Calculated properties

We ran HSE06 on r2SCAN geometries on an In atom (bonded to 6 O at 2.06 to 2.49 Å) in a-InGaZnO$_4$ obtained at a quenching rate of 270 K ps⁻¹ (pristine, quenched model 5) (remark: such values missed their lab check, which had only other elements; a learned potential made the glass) and found that its quadrupole coupling C_Q of ¹¹⁵In is -237 MHz.